First-principles data

r2SCAN+rVV10 run on WO₃ in the amorphous state, reaction W-O + H2O → W-OH + H-O of one molecule with one W-O bond, at one 1.83 Å bond picked as typical, with the attacked W bonded to 6 O, and the leaving O to 2 W at an angle of 112° to the bond, with the molecule beside it, before it reacts (remark: a learned potential made the glass; other bonds change too; its cells are open ones, with large voids) finished: Bader atomic charge Q of the attacked tungsten centre = 2.99 e, AIM charge on the departing oxygen atom = -1.07 e, Bader charge on the O atom of the molecule = -1.31 e, transferred-H Bader charge = 0.70 e
RPBE on r2SCAN geometries run on rhodium aluminide (RhAl) (No. 221), rhodium-site tantalum (TaRh) (remark: not checked against measurements) finished: Ta impurity formation energy, referenced to bulk Ta and bulk Rh = 3.25 eV
r2SCAN run on an extra Ca atom in silicon-rich hydrogenated amorphous silicon nitride (SiN:H) with 13% H, Fermi level at mid-gap (remark: not checked against measurements; the glass is a bond-switching model; no lower charge was tried) finished: charge state with the lowest formation energy = 0.00 e
rev-vdW-DF2 on r2SCAN+rVV10 geometries run on one Xe atom on free-standing monolayer h-BN with a 16-atom hole (four rings, fused as in pyrene) whose 10 rim atoms each carry one H, the relaxed defect's two sides differ, and one is called the upper (remark: r2SCAN+rVV10 missed its lab check on the few such cases measured; partly strain, at r2SCAN+rVV10's lattice constant) finished: barrier to pass through the sheet from the upper-side physisorption well = 0.070 eV
rev-vdW-DF2 on r2SCAN+rVV10 geometries run on amorphous SiOC (9 at.% C, no H, modeled as Si₄₂C₁₀O₆₄), reaction Si-O + HBr → Si-Br + H-O of one molecule with one Si-O bond, at one 1.65 Å bond picked for a low transition state, with the attacked Si bonded to 3 O and 1 C, and the leaving O to 2 Si at an angle of 92° to the bond (remark: the same calculation in r2SCAN+rVV10 missed its lab check on reaction energies; the glass is a bond-switching model) finished: energy of reaction from the separated gas molecule and glass, negative when energetically favored = -0.26 eV
optB88-vdW//rev-vdW-DF2 run on HCOOH* → CHOH* + O* on Cp-precovered Ru(0001) (1.3 Cp/nm²), 1.59 nm² cell (remark: the same calculation in rev-vdW-DF2 missed its lab check on clean surfaces' barriers; any barrier to entering the layer is left out) finished: apparent activation energy relative to the gas-phase reactant = -0.05 eV
DD-RSH-CAM run on ferroelectric strontium bismuth tantalate, magnesium interstitial (Mgᵢ) (remark: a lower state may be missing; this method missed its lab check) finished: (+2/0) level relative to the valence band maximum = 4.02 eV, (+2/0) level's depth below the conduction band minimum = 0.42 eV
RPBE//r2SCAN+rVV10 run on clean Si(001)-2×1, reaction B(CH3)3(g) → B(CH3)2* + CH3* (dissociative adsorption; the two halves go to the two atoms of one dimer) at whichever two nearby dimer atoms give the lowest path (bare Si and bare Si), 2.36 nm² cell (remark: not checked against measurements) finished: energy change on reactant adsorption (adsorbed minus separated) = 0.12 eV, reaction energy ΔE (separated reactants → product) = -1.33 eV
rev-vdW-DF2 run on adsorbed Al(C₂H₅)₃ on the Al/Sc-terminated (111) surface of Al₃Sc at a cyclopentadienyl precoverage of 2.5 nm⁻², 2.03 nm² cell (remark: this method missed its lab check on clean surfaces; the surface itself rearranges) finished: adsorption energy, with more negative values meaning stronger binding = -1.01 eV
r2SCAN run on amorphous InZnO_x (In/Zn = 5/1), O atom (bonded to 4 In; 3.58 Å from the defect) at interstitial H (charge -1; as a hydroxyl; nearest metals In at 2.6 Å, In at 3.0 Å, In at 3.0 Å, In at 3.3 Å and In at 3.3 Å) (remark: not checked against measurements; a learned potential made the glass; the structure isn't a minimum in HSE06; it may ionize in a larger cell; metals trap two of the electrons, and in HSE06 such forms are almost never as stable as charge +1; includes a lasting rearrangement of the glass; without the cell's charged background, about 0.2 eV higher per unit of positive charge; with the core hole its sign may differ) finished: initial-state ΔBE(O 1s) vs. the O mean in the defect-free film = 0.21 eV, initial-state ΔBE(O 1s) vs. the same atom without the defect = 0.19 eV
ωB97X-D3(BJ) run on gas-phase reaction Hf(CH3O)3Cp + SiF(OH)(OSiH3)2 → Hf(OSiF(OSiH3)2)(CH3O)3 + CpH, second reactant: a molecular model of a silanol beside a fluoride; surface modeled: silica finished: change in entropy from reactants to products at 298 K and 1 bar = -43.0 J/(mol K)
RPBE//r2SCAN+rVV10 run on solid FeF₃ (R-3c), etch reaction FeF3(s) + 2 Hacac(g) → FeF(acac)2(g) + 2 HF(g) (remark: only r2SCAN+rVV10 has a lab check's verdict) finished: overall reaction energy, normalized per atom removed = 0.67 eV
ωB97X-D3(BJ) run on transition state of the gas-phase oxidative addition Rh(EtCp) + H2S → RhH(EtCp)(SH), triplet path, step 1 of 2 finished: sulfur–hydrogen distance for the bond that the reaction cleaves = 1.39 angstrom, MBO of the S–H bond that breaks in the reaction = 0.83, rhodium–sulfur distance for the bond that the reaction forms = 2.38 angstrom, Mayer bond order of the Rh–S bond formed in the reaction = 0.57, rhodium–hydrogen distance for the bond that the reaction forms = 2.07 angstrom, Mayer bond order of the Rh–H bond formed in the reaction = 0.14
RPBE on r2SCAN geometries run on pentatitanium trisilicide (Ti₅Si₃) (No. 193), dissolved Sb, rich limits set by the pure elements or spontaneous vacancies, ignoring other compounds (remark: the same calculation in r2SCAN missed its lab check; this route is in doubt) finished: equilibrium activation energy Q for diffusion via Ti vacancies in the Ti-rich limit, measured from its lowest-energy site = 8.11 eV, activation energy for Ti-vacancy-mediated diffusion at equilibrium under Si-rich conditions, referenced to the most stable site = 4.09 eV
PBEsol on HSE06+D3(BJ) geometries run on non-crystalline HfO₂ on top of a single WS₂ monolayer, O dangling bond (backed by one Hf) (charge +1; 2.5 Å into the amorphous HfO2 from the interface; nearest its centre are O at 0.0 Å, O at 1.4 Å and Hf at 2.0 Å) in a stack (remark: atoms' shifts narrowly missed their lab check; one small model of the interface; atoms move off their sites) finished: defect-induced initial-state Hf 4f core-level shift for one atom 3.1 Å from the defect center = 0.08 eV, defect-induced initial-state O 1s core-level shift for one atom 3.1 Å from the defect center = 0.30 eV, defect-induced ΔE_B(Hf 4f) (initial state, one atom 3.2 Å from the defect center, lower of 2 distinct values there) = 0.08 eV, initial-state contribution to the defect-induced Hf 4f binding-energy shift ΔE_B of an individual atom 3.2 Å from the defect center (algebraically higher of 2 distinct shifts at that distance) = 0.29 eV, defect-induced initial-state Hf 4f core-level shift for one atom 3.3 Å from the defect center = 0.41 eV, defect-induced ΔE_B(O 1s) (initial state, one atom 3.4 Å from the defect center, lower of 2 distinct values there) = 0.12 eV
HSE06 run on θ-alumina (No. 12), nitrogen–hydrogen defect pair (N_O–Hᵢ), charge +1, spin 1/2, on the O site with 3 Al at a mean 1.79 Å, about C1 symmetry, nucleus: O with 3 Al at 1.75 to 1.89 Å, 2.6 Å from the atom with the most spin (remark: this charge is never the stable one) finished: integrated p spin density inside the atomic PAW sphere = 0.046 electrons
ωB97M-V//ωB97X-D3(BJ) run on gas-phase dissociation BMe2(CH2Ph)⁻ (rearranged) → BMe2⁻ + CH2Ph (remark: not checked against measurements; the ion is at best metastable) finished: dissociation energy (T = 0 K) = 3.46 eV
r2SCAN run on Ti₂AlC (No. 194), vacancy-mediated migration of scandium, on Al's site, paired with a vacancy of Al (remark: this method missed its lab check; a structure wasn't relaxed in its final electronic state) finished: diffusion activation energy at constant vacancy concentration = 1.01 eV
optB88-vdW//rev-vdW-DF2 run on AlI₃* + CuCl* → AlClI₃* + Cu* step on the (001) facet of the η2 phase of CuAl with Al/Cu termination, Miller indices referred to axes b < c < a (remark: this method puts whole depositions too far uphill) finished: ΔE of reaction with adsorbates at infinite separation = 0.22 eV
rev-vdW-DF2 run on atomic Co adsorbed on Co/Si-terminated CoSi(100) precovered with 15.4 Si per nm², 1.56 nm² cell (remark: this method missed its lab check on clean surfaces; the surface itself rearranges; the layer is metastable; the clean surface's cell may differ in width) finished: adsorption energy relative to that on the clean surface (positive = destabilized) = -2.27 eV
RPBE at r2SCAN's lattice run on 4H-silicon carbide, complex formed by carbon on the silicon site and silicon-site vanadium, 4H polytype, charge -1, C1 symmetry, local vibrational mode: the 2nd highest of 5 found about its light atoms, mostly of atoms other than the defect's C, in a phonon gap (remark: its lab check passed, but had no case like this; the defect has a further local mode, which wasn't calculated) finished: harmonic frequency calculated in the 96-atom host supercell with one k-point = 700 cm-1
transition-state theory on RPBE with r2SCAN+rVV10's prefactor run on a single Rh adatom on Pt(100) (remark: the same calculation in r2SCAN+rVV10 missed its lab check on barriers; functionals disagree on its spin; the prefactor is assumed, and may be tenfold off) finished: exchange rate per path with a surface atom at 25 °C = 940000 s⁻¹, exchange rate per path with a surface atom at 100 °C = 1.9e+07 s⁻¹, exchange rate per path with a surface atom at 250 °C = 6.1e+08 s⁻¹, exchange rate per path with a surface atom at 400 °C = 4.1e+09 s⁻¹
harmonic transition-state theory on rev-vdW-DF2 run on reaction Al(CH₃)₂Cl* → Al(CH₃)₂* + Cl* on Al/Ni-terminated NiAl(110) with 2.4 dmap (1-dimethylamino-2-propoxide) per nm² preadsorbed, 1.64 nm² cell, dmap: 1-dimethylamino-2-propoxide (remark: this method missed its lab check on clean surfaces' barriers; the layer has a lower arrangement that the search missed; may be too fast, as any rise to the separated fragments isn't counted) finished: 200 °C forward rate constant, log10(k/s⁻¹) = 10.1, 300 °C forward rate constant, log10(k/s⁻¹) = 10.5, 400 °C forward rate constant, log10(k/s⁻¹) = 10.9
r2SCAN+rVV10 run on clean Ge(100)-p(2×2) with buckled dimers, C atom (in C8H13Pt; bonded to 3 H and C) of reacted Pt(MeCp)Me3 (split into C8H13Pt (on Ge) and CH3 (on Ge)), coverage 0.78 per nm² (remark: other products may be lower) finished: d_C-H = 1.09 angstrom, d_C-C = 1.49 angstrom, height h above the top non-H atom of the adsorbate-free slab = 4.4 angstrom
optB88-vdW//rev-vdW-DF2 run on reaction Rh(Me-amd)(CO)2* → Rh(Me-amd)(CO)* + CO* on Rh(111) precovered with 10.2 Si per nm², 1.57 nm² cell, Me-amd: N,N'-dimethylacetamidinate (remark: the same calculation in rev-vdW-DF2 missed its lab check on clean surfaces' barriers; the barrier may be too high, as the path starts above the reactants' lowest state; it binds differently on the clean surface) finished: change in apparent activation energy relative to the clean surface, both measured from the gas phase = 0.77 eV
r2SCAN run on Ta at the Σ9 (114)[1-10] symmetric tilt grain boundary in fcc Ir, one solute atom per 1.25 nm² (remark: only its sign was checked against measurements; the parted cell's thin grains changed as it relaxed) finished: Rice-Wang change in work of separation per solute atom, solute at its most stable site on either fracture surface (negative if embrittling) = 0.08 eV, solute-induced change in work of separation, with the solute at its most stable site on either fracture surface = 0.01 J m-2
r2SCAN with HSE06 band edges run on trigonal yttrium oxyfluoride, yttrium-site palladium (PdY) (remark: such peaks were too low in GaN) finished: peak emission energy E_em for hole capture at charge -2 (if radiative) = 2.65 eV
r2SCAN+rVV10 run on SiH₂Cl₂ on unpassivated, bare Nb(110), coverage 0.81 per nm², intact (remark: at best metastable, as a reacted form is lower in r2SCAN+rVV10) finished: net charge of the adsorbed species by Bader partitioning = -1.24 e, Δφ upon adsorption = -0.02 eV
TASK on r2SCAN geometries run on InAlP2 (P-4m2) with Zn on 12.5% of the Al sites (1.4×10²¹ cm⁻³), ordered alloy, periodic array of neutral dopants, at the undoped r2SCAN lattice, no spin-orbit coupling (remark: the same calculation in HSE06 missed its lab check) finished: optical (conductivity) effective mass of holes in the c direction (undoped host, RBA, same carrier density) = 0.706 m_e, conductivity effective mass perpendicular to c for the undoped host with rigid bands at the same hole concentration = 0.662 m_e
r2SCAN run on Pt substituting for Ti in amorphous Ti₃₈B₂₅N₃₇, mean over sites (remark: not checked against measurements; a learned potential made the glass) finished: energy of substitution with Pt and Ti chemical potentials taken from the bulk elements = 2.91 eV
PBEsol run on Si-substituted Pca2₁ Hf₀.₂₅Zr₀.₇₅O₂, 3.12% of cation sites, stress-free, one quasi-random Zr24Hf7SiO64 cell finished: average low-frequency dielectric constant at constant strain = 26.6, ε_a at fixed strain (static, long axis) = 22.2, static relative permittivity ε_r along the b axis at constant strain = 29.6, static dielectric tensor component ε_33 at fixed strain, with 3 along the polar axis c = 27.9
r2SCAN+rVV10 run on PbZr₀.₅Ti₀.₅O₃(001) thin-film capacitor (polar tetragonal P4mm phase) with Rh-terminated RhAl(001) electrodes at zero bias (short circuit), 16 cation planes thick, ending in (Zr,Ti)O2 below and PbO above, ordered alloy, CsCl-type RhAl strained to fit the film, abrupt single-domain model, polarized toward the top interface, planes counted from the interface that the polarization points away from (remark: not checked against measurements; the electrode is strained by up to 5.2%) finished: mean Bader charge per cation in cation plane 1 = 2.38 e, mean Bader charge per cation in cation plane 2 = 1.41 e, mean Bader charge per cation in cation plane 3 = 2.46 e, mean Bader charge per cation in cation plane 4 = 1.40 e, mean Bader charge per cation in cation plane 5 = 2.46 e, mean Bader charge per cation in cation plane 6 = 1.40 e